compound, space group, system, theory, remark, result
Al2NP, #160, "+2% biaxial strain in the (0001) plane, other dimensions held", PBE+D3(BJ), -, lowest optical phonon at the zone centre (negative if imaginary) 151.6 cm⁻¹
mercury silver bromide HgAgBr2, #160, -, PET-MAD-S 1.6 (machine-learned potential), doubtful: it relaxed to a cell whose proportions differ from the given one's by over 8%, formation energy -0.33 eV per atom
ordered Hf0.625Ti0.375N, #12, -, DFT (PBEsol), -, density of states within about 0.4 eV of the Fermi level 0.362 states/eV per atom
wurtzite InN, -, "+3% biaxial strain in the (0001) plane, other dimensions held", GFN1-xTB (tight binding), -, "energy relative to the unstrained cell 15.90 meV/atom; mean in-plane stress, positive in tension 4.563 GPa"